DFT results

- Hf2Cu2Ga3 (I4/mmm), (110) surface: DFT-r2SCAN adsorption energy of whole H2O in r2SCAN -1.07 eV
- AgTe3 (Im-3m, cubic), (100) surface plane: DFT-r2SCAN adsorption energy of whole H2O in r2SCAN -0.28 eV
- Li5In4 (P-3m1, trigonal), (0001) surface plane: DFT-r2SCAN adsorption energy of whole H2O in r2SCAN -0.68 eV
- TiW3 (Immm, orthorhombic), (001) surface plane: DFT-r2SCAN adsorption energy of whole H2O in r2SCAN -0.62 eV
- CsCl-type MnZn, (110) surface plane: DFT-r2SCAN adsorption energy of whole H2O in r2SCAN -0.51 eV
- ordered Hf0.5Ti2.5C2 (C2/m, monoclinic), (100) surface plane: DFT-r2SCAN adsorption energy of whole H2O in r2SCAN -0.74 eV
- Rb3Sn4 (Immm, orthorhombic), (001) surface plane: DFT-r2SCAN adsorption energy of whole H2O in r2SCAN -0.57 eV
- Ni5SiB (P4/nbm), (101) surface: DFT-r2SCAN adsorption energy of whole H2O in r2SCAN -0.69 eV
- Ta3Ge (P42/n, tetragonal), (110) surface plane: DFT-r2SCAN adsorption energy of whole H2O in r2SCAN -0.98 eV
- TiNiSi-type LaPtSn (Pnma), (101) surface: DFT-r2SCAN adsorption energy of whole H2O in r2SCAN -0.96 eV
- LuMnSn2 (Pbam, orthorhombic), (001) surface plane: DFT-r2SCAN adsorption energy of whole H2O in r2SCAN -1.19 eV
- dinickel boride (I4/mcm, tetragonal), (211) surface plane: DFT-r2SCAN adsorption energy of whole H2O in r2SCAN -0.67 eV